Simulation summary

Task: estimate the ωB97M-V//ωB97X-D3(BJ) result for dissociative electron attachment to gas-phase MoO2I yielding O⁻ and MoOI (remark: not checked against measurements; unsure, as CCSD(T) disagrees).
Answer: thermochemical threshold energy at 0 K 4.56 eV

Q: What does RPBE//rev-vdW-DF2 give for an adsorbed I atom on the Si-terminated PtSi(011) surface (axes b < a < c) (remark: the same calculation in rev-vdW-DF2 missed its lab check)?
A: The adsorption energy (negative if bound) is -2.31 eV and the formation energy (against HI(g) and H2(g)) is -1.28 eV.

Q: What does HSE06 ΔSCF on r²SCAN+rVV10 geometries give for a surface Al atom (bonded to 3 O, and to Cl of the adsorbate; 0.5 Å above the adsorbate-free surface's top heavy atom) beside reacted SiH3Cl (split into SiH3 (on O) and Cl (on Al)) on Al2O3(0001) (α phase, clean surface) (adsorbed at an areal density of 0.73/nm²) (remark: its lab check passed, but had no case like this; other products may be lower)?
A: The core-level Al 2p3/2 binding-energy shift (relative to the substrate's own line) is -0.82 eV.

Task: estimate the HSE06 on r²SCAN geometries result for an H atom (neighbours Ga at 1.71 Å (which has 4 O), Zn at 1.72 Å (3 O); nearest O at 2.65 and 2.73 Å) at an O vacancy holding one H (charge +1; as H on metal; the missing O was bonded to 1 In, 1 Ga and 1 Zn; nearest metals Zn at 1.7 Å, Ga at 2.0 Å, In at 2.6 Å, Ga at 3.1 Å and Ga at 3.2 Å) in amorphous 1:3:2 indium-gallium-zinc oxide (remark: such values missed their lab check, which had only other elements; a learned potential made the glass).
Answer: quadrupole coupling C_Q of ²H 0.069 MHz and field-gradient asymmetry η 0.31

Q: What does HSE06 give for interstitial palladium diffusion in Si (path: the lowest for long-range travel, charge 0) (remark: the same calculation in r2SCAN missed its lab check)?
A: The lowest principal value of the saddle's elastic dipole less the ground state's orientation average (positive if it expands the crystal) is 1.1 eV, the middle principal value of the saddle's elastic dipole less the ground state's orientation average (positive if it expands the crystal) is 3.8 eV and the highest principal value of the saddle's elastic dipole less the ground state's orientation average (positive if it expands the crystal) is 3.8 eV.

Q: What does transition-state theory on optB88-vdW//r²SCAN+rVV10 give for the reaction [C4H9O3P]H* + Hf(NMe2)4 → [C4H9O3P]Hf(NMe2)3* + HNMe2 (Hf(NMe2)4 = tetrakis(dimethylamido)hafnium) at a full inhibitor layer of butylphosphonic acid (bound by BuPO3H2 + OH* → PC4H10O3* + H2O; 4.7 per nm²), less one molecule per cell, on amorphous Ta2O5 with 4.7×10¹⁴ OH/cm² (A = 1.27 nm², P = 10 Pa) (remark: not checked against measurements; one patch of a glass that a learned potential made; the reference layer relaxed to a lower form; the slab has a lower form; with estimated vibrations)?
A: The log10 of the rate constant of the reaction from the adsorbed state in s⁻¹ (250 °C) is 11.1, the log10 of the reverse rate constant in s⁻¹ (250 °C) is 4.3, the Arrhenius activation energy of desorption of the gaseous product (250 °C) is 0.50 eV, the log10 of the rate constant of desorption of the gaseous product in s⁻¹ (250 °C) is 11.2 and the log10 of the reaction probability per collision (250 °C) is 0.0.

Q: What does HSE06 give for zinc on the gallium site (ZnGa) in InGaZnO4 (P2/m, #10) (Ga and Zn ordered in rows, charge 0, spin 1/2, about Cs symmetry, nucleus: Ga with 5 O at 1.88 to 2.00 Å, 1.94 Å from the atom with the most spin) (remark: the isotropic part lacks core polarization)?
A: The isotropic ⁶⁹Ga hyperfine coupling a is -68.7 MHz and the axial ⁶⁹Ga hyperfine coupling b (A∥ = a + 2b) is 1.13 MHz.

Q: What does r²SCAN+rVV10 give for a slab model of the monoclinic ZrO2 (-101) surface (P21/c, free-standing, 8 cation layers) (5 H2O adsorbed on each surface per 35 Å² cell) (remark: this method missed its lab check)?
A: The surface energy (mean of both faces, relative to the crystal and free H2O at 0 K) is -0.91 J/m² and the energy change from the bare film (per H2O taken up, negative if favorable) is -1.130 eV.

Task: estimate the PBE0-D3(BJ) result for the gas-phase reaction Ag(dmae) → Ag + dmae (dmae: 2-dimethylaminoethoxo).
Answer: Ag-O distance to the leaving ligand in the reactant 2.099 Å, Ag-N distance to the leaving ligand in the reactant 2.436 Å, total Wiberg-Mayer bond order to the leaving ligand 0.64, Bader charge on the leaving ligand in the reactant -0.56 e and electronic dissociation energy to unrelaxed fragments 217 kJ/mol

Q: What does transition-state theory on r²SCAN+rVV10 give for the reaction Hf(NMe2)4 → C8H23HfN4* + H* (by C-H scission; Hf(NMe2)4 = tetrakis(dimethylamido)hafnium) at a full inhibitor layer of acetylacetone (enol) (bound by Hacac → C5H7O2* + ½ H2; 2.7 per nm²) on bare W(110) (1.48 nm² cell, gas at 10 Pa) (remark: not checked against measurements; a product has no bond to the surface, and might desorb; an unconfirmed saddle; assumes that the H is carried off; with estimated vibrations)?
A: The log10 of the net rate per site in s⁻¹, ignoring competing reactions (150 °C) is -17.2, the log10 of the net rate per site in s⁻¹, ignoring competing reactions (250 °C) is -15.3 and the log10 of the net rate per site in s⁻¹, ignoring competing reactions (350 °C) is -13.9.

Q: What does r2SCAN give for a Zn atom (bonded to 4 O at 1.92 to 2.17 Å) in amorphous 1:3:6 indium-gallium-zinc oxide (melt-quench model no. 3, without defects) (remark: such values missed their lab check; a learned potential made the glass)?
A: The quadrupole coupling C_Q of ⁶⁷Zn is 29.7 MHz and the field-gradient asymmetry η is 0.41.

Q: What does ωB97M-V//ωB97X-D3(BJ) give for the gas-phase dissociative ionization e⁻ + AlCl2(NEtMe) → AlCl2 + NEtMe⁺ (rearranged) + 2 e⁻ (remark: not checked against measurements)?
A: The thermochemical threshold energy at 0 K is 9.21 eV.

Q: What does transition-state theory on HSE06-D3(BJ)//r²SCAN+rVV10 give for the reaction [C7H18NO2Si]* + Ru(tmm)(CO)3 → [C7H18NO2Si]Ru(tmm)(CO)2* + CO (Ru(tmm)(CO)3 = tricarbonyl(trimethylenemethane)ruthenium) at a full inhibitor layer of (3-aminopropyl)triethoxysilane (bound by APTES + H* → SiC7H18NO2* + C2H6O; 1.4 per nm²), less one molecule per cell, on amorphous SiO2 with 4.1 OH per nm² (1.45 nm² cell, gas at 10 Pa) (remark: not checked against measurements; an unconfirmed saddle; one patch of a glass that a learned potential made; the slab has a lower form; with estimated vibrations)?
A: The log10 of the net rate per site in s⁻¹, ignoring competing reactions (150 °C) is -21.4, the log10 of the net rate per site in s⁻¹, ignoring competing reactions (250 °C) is -17.7 and the log10 of the net rate per site in s⁻¹, ignoring competing reactions (350 °C) is -15.1.

Task: estimate the r²SCAN-D4/SMD//B3LYP-D4 result for the aqueous cleavage of the Ge-N bond of Ge(OH)3-NHGeH3 (a cluster model of germanium oxynitride) by H3PO4 (extra explicit waters: 3, etchant: 1 M, mechanism: associative) (remark: this method missed its lab check).
Answer: Gibbs energy barrier at 25 °C (largest rise from the reactants or any minimum reached first) 44.7 kJ/mol and log10 of the Eyring rate per bond in s⁻¹ (25 °C, 1 mol/L of etchant) 5.0

Task: estimate the r²SCAN+rVV10 result for Zr(NMe2)4 adsorbed on a free monolayer of MoS2, with one top S in 16 missing (non-dissociative adsorption, θ = 0.72 nm⁻²) (remark: the gap nearly closes, so it's sensitive to the cell and method; a bond of the surface opens).
Answer: net Bader charge on the adsorbate 0.18 e and vacuum level shift on adsorption -0.48 eV

Task: estimate the PBE0-D3(BJ) result for gaseous Al(CH3)2Br.
Answer: dipole moment 2.15 D, HOMO energy -7.76 eV, theoretical HOMO-LUMO gap 6.97 eV, zero-point energy 189.0 kJ/mol and standard entropy at 298 K 363 J/(mol K)

Task: estimate the rev-vdW-DF2 result for a 4-layer stack of MoSe2 in AbA CaC AbA BcB stacking (sites lettered from the bottom, anions in capitals) (remark: not checked against measurements).
Answer: mean electrostatic potential at layer 2's atoms minus layer 1's (from the bottom) 61.4 mV, mean electrostatic potential at layer 3's atoms minus layer 2's (from the bottom) -52.7 mV and mean electrostatic potential at layer 4's atoms minus layer 3's (from the bottom) -63.5 mV

Task: estimate the HSE06 result for Mo on Hf's site in monoclinic HfO2 (P21/c) (charge -3, spin 1/2, about C1 symmetry, nucleus: Hf with 7 O at 1.99 to 2.41 Å and 1 Mo at 2.74 Å, 2.74 Å from the atom with the most spin) (remark: hardly checked against measurements for such a metal; this charge is never the stable one; the isotropic part lacks core polarization).
Answer: isotropic ¹⁷⁷Hf hyperfine coupling a -20.3 MHz and axial ¹⁷⁷Hf hyperfine coupling b (A∥ = a + 2b) -0.78 MHz

Task: estimate the scalar-relativistic r²SCAN result for the boron–chromium neutral-atom pair in isolation (most stable electronic state found within the spin-unrestricted approach).
Answer: expectation value of S² (0.8 Å apart) 3.78, expectation value of S² (0.9 Å apart) 3.79, expectation value of S² (1 Å apart) 3.79, expectation value of S² (1.1 Å apart) 3.80, expectation value of S² (1.2 Å apart) 3.81 and expectation value of S² (1.3 Å apart) 3.82

Task: estimate the PBE0-D3(BJ)/SMD//B3LYP-D4 result for the aqueous reaction SiF3(Si(SiH3)3) + H2O → SiF3(OH) + SiH(SiH3)3 (undissociated molecules at 1 mol/L in pure water, no explicit solvent) (remark: checked against only a few measurements).
Answer: Gibbs energy of reaction at 25 °C -89.1 kJ/mol

Q: What does ωB97M-V//ωB97X-D3(BJ) give for the gas-phase dissociation CoI⁺ → Co⁺ + I (remark: not checked against measurements; includes a large, rough spin-orbit shift)?
A: The dissociation energy at 0 K is 1.79 eV.

Q: What does r2SCAN give for an O atom (bonded to 1 In and 2 Ga; 2.78 Å from the defect) at an O vacancy (charge +2; the missing O was bonded to 1 In and 2 Ga; nearest metals Ga at 1.7 Å, Ga at 1.8 Å, In at 2.1 Å, Ga at 3.0 Å and Ga at 3.2 Å) in non-crystalline In-Ga oxide of metal composition In:Ga = 1:1 (remark: such values missed their lab check; a learned potential made the glass)?
A: The quadrupole coupling C_Q of ¹⁷O is 4.77 MHz and the field-gradient asymmetry η is 0.54.

Q: What does HSE06 on r²SCAN geometries give for an O vacancy holding one H (charge 0; as H on metal; the missing O was bonded to 3 Ga; nearest metals Ga at 1.8 Å, Ga at 2.0 Å, Ga at 2.6 Å, Ga at 2.7 Å and Ga at 3.0 Å) in amorphous Ga2O3 (remark: not checked against measurements; a learned potential made the glass; it may ionize in a larger cell; this form is never the stable one in HSE06)?
A: The standard deviation of the whole ESR pattern from In, Ga and H hyperfine splittings is 117.4 mT, the standard deviation of the whole ESR pattern from In, Ga and H hyperfine splittings (without the nucleus that adds most) is 15.2 mT and the participation ratio of the spin (as a share of a cell of about 180 atoms) is 0.031.

Task: estimate the rev-vdW-DF2 result for the splitting of surface-bound MoO2(NH2)Br2 into surface-bound MoO2(NH2)Br and one bromine adatom on the (001) face of beta-Mo2N terminated by molybdenum and nitrogen.
Answer: Mo-Br distance in the transition state (breaking bond) 3.19 Å, magnitude of the transition state's imaginary frequency (rigid slab) 38 cm-1, net Bader charge on the adsorbate in the transition state -1.60 e and zero-point correction to the forward barrier -0.01 eV

Q: What does RPBE//rev-vdW-DF2 give for cleavage of fluorine from surface-bound SiF2I2, with SiFI2 and F both staying adsorbed, on NiSi2(111) terminated by silicon (remark: only an estimate, as no saddle converged; the reactant is unbound in this method, so this means little)?
A: The activation barrier from the adsorbed reactant is 0.77 eV.

Task: estimate the r²SCAN+rVV10 result for a bilayer of WSSe (S-W-Se from the bottom) on WSSe (Se-W-S from the bottom) sliding from AbA BcB to AbA CaC stacking (site order: bottom to top, uppercase = anion) (remark: not checked against measurements).
Answer: energy of a shear domain wall (Frenkel-Kontorova model) 0.970 eV/nm, energy of a tensile domain wall (Frenkel-Kontorova model) 1.540 eV/nm and width of a tensile domain wall (Frenkel-Kontorova model) 6.87 nm

Q: What does PBE0-D3(BJ)//ωB97X-D3(BJ) give for dissociative ionization of gaseous CoCl2(NH2) to CoCl2⁺ + NH2 + 2e⁻ by electron impact (remark: not checked against measurements)?
A: The thermochemical threshold energy at 0 K is 11.88 eV.

Task: estimate the HSE06 (relaxed in HSE06) result for interstitial O in amorphous In-Ga-Zn-O with an In:Ga:Zn atomic ratio of 1:4:1 (at a site where it rests at charge 0 as a peroxide ion, with O bonded to Ga at 2.06 Å, In at 2.26 Å, Zn at 2.29 Å, and O bonded to Ga at 1.97 Å, In at 2.17 Å) (remark: a learned potential made the glass; not checked against measurements, and a related check on crystals missed; one site in one model).
Answer: transition level below conduction band (0/-1) 0.51 eV, transition level below conduction band (-1/-2) 1.81 eV, transition level above valence band (0/-2) 2.09 eV, transition level above valence band (0/-1) 2.74 eV and transition level above valence band (-1/-2) 1.44 eV

Q: What does rev-vdW-DF2//r²SCAN+rVV10 give for the reaction Ru(cymene)(chd) → Ru(cymene)* + chd (Ru(cymene)(chd) = (1,3-cyclohexadiene)(p-cymene)ruthenium) on AlN(0001) with 3/4 ML NH2 and 1/4 ML NH3 on the top-layer Al atoms (1.00 nm² of surface per supercell) (remark: r2SCAN+rVV10 missed its lab check on barriers; a lower path may exist; crowded by its periodic images; from a constrained structure, not a true saddle; the polar slab has an unscreened field)?
A: The activation barrier (from the adsorbed state) is 2.80 eV.

Q: What does PBEsol + defect scattering theory give for hafnium at the silicon position (HfSi) in MoSi2 (I4/mmm, #139) (remark: not checked against measurements; only the initial slope, as a whole at.% may add far less)?
A: The residual resistivity in the dilute limit (averaged over directions) is 18.3 μΩ cm per at.%.

Task: estimate the RPBE ΔSCF on r²SCAN+rVV10 geometries result for a Si atom (bonded to 3 H and N) of intact adsorbed SiH3(NiPr2) on clean RuAl(110) (adsorbed at an areal density of 1.00/nm²) (remark: its lab check passed, but had no case like this; at best metastable, as a reacted form is lower; the hole is probably overscreened in this small cell; a charge-transfer final state, so the main line may lie higher).
Answer: core-level Si 2p3/2 binding energy (from the Fermi level, calibrated to one measured line) 101.14 eV

Q: What does r2SCAN give for Sc,Ta:Hf0.5Zr0.5O2, orthorhombic Pbcn, 6.25% Sc + 6.25% Ta on cation sites (zero stress, one Hf14Zr14Sc2Ta2O64 special quasirandom structure (SQS)) (remark: not checked against measurements)?
A: The theoretical band gap (counting any defect levels) is 4.68 eV.